First-principles data

## CHNCl4 (P-1)
r2SCAN+D4 results
ΔH_f: -0.18 eV/atom